First-principles data

According to DFT (r2SCAN), TaZn2Ga (space group P4/mmm, tetragonal) has a D_calc of 10.67 g/cm³, a signed distance to the hull of all other phases (positive above) of -4 meV/atom, a cohesive energy of 3.62 eV atom⁻¹ and a total density of states (TDOS) at EF of 0.18 per eV per atom.